Computed values

Formula	System	Method	Remark	Result
oxygen at the Σ5 (310)[001] symmetric tilt grain boundary in fcc iridium	solute coverage of one atom per 0.94 nm²	r2SCAN	only its sign was checked against measurements	Rice-Wang change in the work of separation per solute atom (negative if embrittling) (solute at its most stable site on either fracture surface) -2.90 eV; change in the work of separation per area (solute at its most stable site on either fracture surface) -0.50 J/m²
gas-phase reaction SnMe3I → SnMe2I + Me	-	a collision-limit estimate on ωB97M(2)//PBE0-D3(BJ)	not checked against measurements	log10 of an upper bound on the high-pressure rate constant in s⁻¹ (200 °C) -13.5; log10 of an upper bound on the high-pressure rate constant in s⁻¹ (300 °C) -7.8; log10 of an upper bound on the high-pressure rate constant in s⁻¹ (400 °C) -3.9
low-density a-InGaZnO4 (ρ = 5.53 g/cm³)	Ga atom (neighbours O at 1.83, 1.93, 2.10 and 2.13 Å; H at 1.63 Å; nearest metal Zn at 2.79 Å; 1.63 Å from the defect) at an O vacancy holding two H (charge 0; as two H on metals; the missing O was bonded to 2 In, 1 Ga and 1 Zn; nearest metals Ga at 1.7 Å, Zn at 2.1 Å, In at 2.5 Å, In at 2.8 Å and Ga at 2.9 Å)	r²SCAN ΔSCF	not checked against measurements; a learned potential made the glass	core-level Ga 2p binding-energy shift (relative to its element's mean in the defect-free film) -0.20 eV
splitting of cyclo[CH2CH2CH2CH2CH2CH2CH2CH] into cyclo[CH2CH2CH2CH2CH2CH2CHCH] and atomic hydrogen on silicon-terminated IrSi(011) (all species adsorbed, axes b < a < c)	-	r²SCAN+rVV10//rev-vdW-DF2	the same calculation in rev-vdW-DF2 missed its lab check	activation barrier from the adsorbed reactant 1.00 eV